DFT results

Within r2SCAN+rVV10, C14H6Ag2N2O10U in P-1 is found to have a distance to the next valence band of 0.00 eV. Ag2PdBr4 in Cmce was studied in r2SCAN+rVV10, where its distance to the next valence band equals 0.20 eV.